## monoclinic Al1 As2 Ga3 In1 Sb3 (space group No. 8), at 3 gigapascals
PBEsol results
cell volume per atom: 25.9 A^3/atom

## monoclinic Sn1 Te8 Ti2 Zr1 (space group No. 12)
r2SCAN+D3(BJ) results
avg. distance from Zr to its 6 NNs: 2.891 Å
avg. distance from Sn to its 6 NNs: 2.940 Å

## rhombohedral Hf1 N2 Sc1 (space group No. 166)
PBEsol results
B0: 245 GPa

## rhombohedral Ge1 Ir1 Ru3 Si3 (space group No. 146)
N12 results
cell volume per atom: 13.4 A^3/atom

## Ti2RuCu (space group Fm-3m)
BEEF-vdW results
lowest zone-centre optic mode frequency (negative when imaginary): 140.3 cm⁻¹

## Ba2LaTaO6 (space group C2/m), at 2.5 GPa
r²SCAN results
remark: without LO-TO splitting
top zone-centre optical mode: 799 cm⁻¹

## orthorhombic C1 Hf4 N3 (space group No. 65)
r²SCAN results
crystal density: 13.48 g/cm³
average nearest-neighbor distance ⟨dNN⟩: 2.265 Å
a: 6.448 Å
unit cell dimension b: 9.109 Å
length of lattice vector c: 3.221 Å
Hf-site bond length averaged over the 6 nearest neighbours: 2.278 Å

## orthorhombic Cl8 Cu1 Pd1 Sr2 (space group No. 69)
HSE06 results
remark: not the ground state
cell volume per atom: 25.6 A^3/atom

## hexagonal Ag1 Cu1 Nb1 (space group No. 194)
MACE-MPA-0 (machine-learned potential) results
cell volume per atom: 15.6 A^3/atom

## rhombohedral Al2 In3 P3 Sb2 (space group No. 160)
PBEsol results
remark: doubtful: two programs disagree under PBEsol
direction-averaged lattice contribution to the thermal conductivity at 300 K: 8.360 W m⁻¹ K⁻¹
in-plane (⊥ c) lattice thermal conductivity at 300 K: 10.76 W m⁻¹ K⁻¹
lattice thermal conductivity in the c direction at 300 K: 3.567 W m⁻¹ K⁻¹
direction-averaged lattice contribution to the thermal conductivity at 300 K with every element isotopically pure: 8.396 W m⁻¹ K⁻¹

## Hf2Mn (space group I4/mmm)
PET-OMat-S (machine-learned potential) results
ΔHf: -0.08 eV per atom

## CaPt2SiGe (space group I4mm)
SevenNet-l3i5 (machine-learned potential) results
lowest zone-centre optic mode frequency (negative when imaginary): 46.88 cm⁻¹

## PbCdSnS3 (space group P3m1)
B1WC results
computed Eg: 0.93 eV

## orthorhombic Co1 Ir1 (space group No. 70)
HISS results
magnetization M: 1.06 μB per atom

## GeC (space group P42/mnm)
r²SCAN results
remark: without LO-TO splitting
top zone-centre optical mode: 816 cm⁻¹

## V2NbNi (space group P4/mmm)
PBEsol results
average DOS within approximately ±0.2 eV of the Fermi level: 1.484 states/eV per atom
⟨vF⟩: 2.315 10⁵ m/s
isotropic shear modulus μ (Hill approximation): 40.50 GPa
Hill-averaged Young's modulus: 113.6 GPa
elastic stiffness constant C11: 244.5 GPa
elastic stiffness constant C12: 208.0 GPa